First-principles data

r²SCAN predicts that the tetragonal ZrGa2ZnN4(112) surface (I-42m) (remark: may be polar) has a surface energy of 2.06 J m⁻².

r²SCAN predicts that the tetragonal NiTaHf(110) surface (P4/mbm) (without spin polarization) has a surface energy of 2.47 J m⁻².

r²SCAN predicts that the trigonal Al2LaSi2(0001) surface (P-3m1) has a surface energy of 0.90 J m⁻².

r²SCAN gives the orthorhombic Si5C2N4(010) surface (Cmc2_1) a surface energy of 3.17 J m⁻².